Calculated properties

crystal & space group & case & functional & remark & result & expt. \\
\hline
tetragonal La$_{2}$Ti$_{2}$O$_{5}$Se$_{2}$ & I4/mmm & with the lattice vectors of La$_{2}$Hf$_{2}$O$_{5}$Se$_{2}$ & B3PW91 & - & calculated E$_{g}$^dir 1.733 eV; median photon energy hν for optical transitions 6.520 eV & - \\
trigonal Sc$_{2}$O$_{2}$Se & P-3m1 & with the lattice vectors of Tm$_{2}$O$_{2}$Se & HSE06 hybrid DFT & - & calculated E$_{g}$^dir 2.489 eV & - \\
hafnon (hafnium silicate) & - & ε_[001] = +0.5%, uniaxial & GGA-PBEsol & - & calculated E$_{g}$^dir 5.662 eV & - \\
orthorhombic rubidium platinum sulfide Rb$_{2}$Pt$_{3}$S$_{4}$ & Fmmm & (001) in-plane biaxial strain of -3% & DFT-LDA & - & calculated E$_{g}$^dir 1.315 eV & - \\
orthorhombic Si$_{3}$GeC$_{4}$ & Amm2 & 3 GPa & r2SCAN0 & - & calculated E$_{g}$^dir 4.564 eV & - \\
trigonal GaSiO$_{3}$ & P-31m & - & HLE17 & - & calculated E$_{g}$^dir 4.368 eV & - \\
orthorhombic Al$_{5}$Sb$_{3}$Te$_{3}$ & Pmm2 & (001) in-plane biaxial strain of +0.5% & DD-RSH-CAM & - & calculated E$_{g}$^dir 1.551 eV & - \\
Sn2BO3Br & P321 & - & vdW-DF3-opt2 & - & calculated E$_{g}$^dir 2.707 eV & - \\
monoclinic SiGe$_{5}$O$_{12}$ & Cm & - & MS2 & - & calculated E$_{g}$^dir 3.981 eV & - \\
indium nitride (InN) & - & - & r2SCAN meta-GGA & doubtful: the gap is so narrow that the bands may be crossed or inverted & calculated E$_{g}$^dir 0.076 eV & band gap = 0.7 eV (wurtzite, 298 K, approximate) \\
tetragonal cadmium zinc mercury telluride CdZn$_{2}$HgTe$_{4}$ & I-4 & - & HSE06 hybrid DFT & - & calculated E$_{g}$^dir 1.330 eV; harmonic average of the effective mass of holes over crystal directions 0.189 m₀ & - \\
Mg2HgSSe2 & Cmc21 & on the lattice of Cd2HgSSe2 & SCAN0 & - & calculated E$_{g}$^dir 3.141 eV & - \\
orthorhombic Cd$_{3}$HgS$_{3}$Se & Amm2 & - & PBEsol+U & - & calculated E$_{g}$^dir 0.327 eV & - \\
monoclinic niobium tin oxide Nb$_{2}$SnO$_{6}$ & C2/c & - & vdW-DF-C09 & - & calculated E$_{g}$^dir 1.836 eV & - \\
pyrochlore lutetium stannate & - & 4 GPa & HSE06 hybrid DFT & - & calculated E$_{g}$^dir 4.529 eV & - \\
tetragonal Pb$_{5}$S$_{2}$SeTe$_{2}$ & I4mm & - & r2SCAN meta-GGA & - & calculated E$_{g}$^dir 0.912 eV & - \\